First-principles data

Formula & Space group & Method & Remark & Average distance from the Bi site to the atoms in its nearest-neighbour shell [Å] \\
\hline
MnBiTe3 & C2/m & rev-vdW-DF2 & - & 3.071 \\
Ge2Bi2STe4 & Cm & r2SCAN & doubtful: the result may have an error that comes from the set-up or the analysis & 3.101 \\
Zr$_4$GeBi$_7$ & Pm, No. 6 & r2SCAN & - & 3.175 \\
Bi$_2$STe$_2$ & Cm, No. 8 & r²SCAN+D3(BJ) & - & 2.954 \\
Bi4Se3Te3 & C2 & PBEsol & - & 2.946 \\